Simulation summary

the Bethe-Salpeter equation (on r2SCAN's bands, from G0W0's gap) gives rhombohedral NaMgScTeSe2 in #160 (gap: G0W0) a calculated E_opt (lowest bright exciton, QP gap from G0W0) of 2.63 eV.
the Bethe-Salpeter equation (on r2SCAN's bands, from G0W0's gap) predicts that rhombohedral Li2MgNb4O8 in #166 (gap: G0W0) has a calculated E_opt (lowest bright exciton, QP gap from G0W0) of 2.35 eV.
the Bethe-Salpeter equation (on r2SCAN's bands, from G0W0's gap) gives monoclinic LiDy2TaO6 in #14 (gap: G0W0) (remark: 4f levels left out) a calculated E_opt (lowest bright exciton, QP gap from G0W0) of 5.49 eV.
the Bethe-Salpeter equation (on r2SCAN's bands, from G0W0's gap) predicts that triclinic NH4Na2Tl3Be2InAlF14 in #1 (gap: G0W0) has a calculated E_opt (lowest bright exciton, QP gap from G0W0) of 5.83 eV.
the Bethe-Salpeter equation (on r2SCAN's bands, from G0W0's gap) predicts that cubic Sr2Al3O6 in #217 (gap: G0W0) has a calculated E_opt (lowest bright exciton, QP gap from G0W0) of 1.72 eV.
the Bethe-Salpeter equation (on r2SCAN's bands, from G0W0's gap) gives (BF3)(CF4)2(SeF4) in P1 (gap: G0W0) a calculated E_opt (lowest bright exciton, QP gap from G0W0) of 5.87 eV.
the Bethe-Salpeter equation (on r2SCAN's bands, from G0W0's gap) predicts that rhombohedral K2MgNb4O8 in #166 (gap: G0W0) has a calculated E_opt (lowest bright exciton, QP gap from G0W0) of 2.28 eV.
the Bethe-Salpeter equation (on r2SCAN's bands, from G0W0's gap) predicts that orthorhombic BaTe2O6 in #63 (gap: G0W0) has a calculated E_opt (lowest bright exciton, QP gap from G0W0) of 4.01 eV.
the Bethe-Salpeter equation (on r2SCAN's bands, from G0W0's gap) gives monoclinic BaTeF6 in #11 (gap: G0W0) a calculated E_opt (lowest bright exciton, QP gap from G0W0) of 6.61 eV.
the Bethe-Salpeter equation (on r2SCAN's bands, from G0W0's gap) predicts that monoclinic In2P2O7 in #14 has a calculated E_opt (lowest bright exciton, QP gap from G0W0) of 5.61 eV.
the Bethe-Salpeter equation (on r2SCAN's bands, from G0W0's gap) predicts that monoclinic Sn(TeO3)2 in #14 (gap: G0W0) has a calculated E_opt (lowest bright exciton, QP gap from G0W0) of 4.96 eV.
the Bethe-Salpeter equation (on r2SCAN's bands, from G0W0's gap) gives tetragonal InPCl8 in #82 (gap: G0W0) a calculated E_opt (lowest bright exciton, QP gap from G0W0) of 5.67 eV.